According to DD-r2SCAN, Ir in an interstitial position in monoclinic HfO₂ (overall spin moment 1 μB when the defect charge is +2, 0 μB when it is +1) (remark: such barriers missed their lab check, and real ones can be far lower) has a classical capture barrier from the configuration-coordinate curves (electron capture at charge +2) of 1.70 eV and a Marcus capture barrier (electron capture at charge +2) of 1.94 eV.